First-principles data

Calculations on SnS-structured monolayer SnGeSSe with Ge and Se uppermost and Sn and S lowermost (after relaxation of an initially polar structure) with r²SCAN+rVV10 (remark: not checked against measurements) yield a shortest Sn-S distance (Sn with 5 neighbors) of 2.64 Å, a longest Sn-S distance (Sn with 5 neighbors) of 3.38 Å, a Sn-Se distance (Sn with 5 neighbors) of 2.70 Å, a Ge-S distance (Ge with 5 neighbors) of 2.38 Å, a shortest Ge-Se distance (Ge with 5 neighbors) of 2.59 Å and a longest Ge-Se distance (Ge with 5 neighbors) of 3.38 Å.